Calculations on WTi (Cmmm) with MACE-MPA-0 (machine-learned potential) yield a V/N of 16.1 Å^3/atom.